Calculated properties

* ZrNb₂MoS₈ (space group #44), neutral S vacancy (site 4 of 4), 24 atoms per supercell, pure elements as reference: r²SCAN+D3(BJ) (remark: doubtful: it includes the strain energy of another functional's geometry) E_f 2.36 eV
* RuFeP4 (space group P2/m), neutral Ru vacancy, 24-atom cell, from the pure elements: MACE-MPA-0+D3(BJ) (machine-learned potential) E_f 3.55 eV
* ordered Y₃GeSe₁.₅S₀.₅ (space group #2), neutral Se vacancy (site 2 of 2), 36 atoms per supercell, pure elements as reference: HSE06 (remark: doubtful: it includes the strain energy of another functional's geometry) E_f 4.52 eV
* ordered W₀.₇₅Mo₀.₂₅ (space group #139), neutral Mo vacancy, 32-atom cell, W-rich growth conditions: r2SCAN E_f 3.72 eV
* CuNiIrS₄ (space group #74), neutral Cu vacancy, 28 atoms per supercell, pure elements as reference: r2SCAN (remark: doubtful: it includes the strain energy of another functional's geometry) E_f 1.24 eV
* Ag₃Cu (space group #129), neutral Ag vacancy (site 2 of 3), 32-atom cell, Cu-rich growth conditions: r2SCAN E_f 0.84 eV
* Zr₂Ni₃Sn₂ (space group #160), neutral Sn on the Zr site (13-fold site), 28 atoms per supercell, pure elements as reference: HSE06 (remark: doubtful: it includes the strain energy of another functional's geometry) E_f 2.40 eV
* LiBaSb (space group P63/mmc), neutral Ba vacancy, 24-atom cell, from the pure elements: r2SCAN (remark: doubtful: it includes the strain energy of another functional's geometry) E_f 4.06 eV
* Zr3TaSe7Te (space group Cm), neutral Te interstitial, 36-atom cell, from the pure elements: r2SCAN (remark: doubtful: it includes the strain energy of another functional's geometry) E_f 3.02 eV
* Au₃In (space group #221), neutral C interstitial, 32-atom cell, Au-rich growth conditions: OFR2 (remark: doubtful: it includes the strain energy of another functional's geometry) E_f 3.27 eV
* VMo (space group #227), neutral Mo vacancy, 32-atom cell, V-rich growth conditions: r²SCAN+D3(BJ) E_f 3.81 eV
* ZrI2, neutral I vacancy (site 2 of 2) in a sheet, 36-atom cell, I-rich: HSE06 (remark: doubtful: it includes the strain energy of another functional's geometry) E_f 2.96 eV
* Y₃IrRhPtZn₃ (space group #143), neutral Rh self-interstitial, 27 atoms per supercell, pure elements as reference: PET-MAD-S 1.6 (machine-learned potential) E_f 1.69 eV
* SrLa₂Ni₉ (space group #166), neutral Ni vacancy (site 2 of 3), 36 atoms per supercell, pure elements as reference: r2SCAN (remark: doubtful) E_f 0.58 eV
* ordered Sc₀.₂₅In₀.₅Al₀.₂₅N (space group #10), neutral In vacancy (site 1 of 2), 32 atoms per supercell, pure elements as reference: LDA (remark: doubtful: it includes the strain energy of another functional's geometry) E_f 3.26 eV
* Y₃RhPd₂In₂Sn (space group #8), neutral Y vacancy (site 2 of 2), 27 atoms per supercell, pure elements as reference: r2SCAN E_f 3.40 eV
* Mg₃Y₃AuAgCu (space group #143), neutral Ag on the Mg site, 27 atoms per supercell, pure elements as reference: SevenNet-0 (machine-learned potential) E_f -0.18 eV
* NbWCr2 (space group P4/mmm), neutral W vacancy, 32-atom cell, from the pure elements: BEEF-vdW (remark: doubtful: it includes the strain energy of another functional's geometry) E_f 4.60 eV
* BaNi₄Ga₆ (space group #187), neutral Ba on the Ga site (11-fold site), 33 atoms per supercell, pure elements as reference: r2SCAN E_f 2.80 eV
* Hf2Zr2Se5Te3 (space group P3m1), neutral Hf-on-Zr antisite (site 1 of 2), 36-atom cell, from the pure elements: HSE06+D3(BJ) (remark: doubtful: it includes the strain energy of another functional's geometry) E_f 0.13 eV
* MgCdZn₄S₆ (space group #160), neutral Zn on the Cd site, 48 atoms per supercell, pure elements as reference: r2SCAN E_f -0.50 eV
* Zr₃Nb₅C₄N₄ (space group #1), neutral Zr vacancy (next to 4 C and 2 N), 32 atoms per supercell, pure elements as reference: r²SCAN+SOC (remark: doubtful: it includes the strain energy of another functional's geometry) E_f 5.21 eV
* Cs3AgF4 (space group Immm), neutral Cs vacancy (6-fold site), 32-atom cell, from the pure elements: r²SCAN+D3(BJ)-ATM E_f 4.17 eV
* Ga₄AsBi₃ (space group #215), neutral Bi on the As site, 32 atoms per supercell, pure elements as reference: HSE06 (remark: doubtful: it includes the strain energy of another functional's geometry) E_f 0.49 eV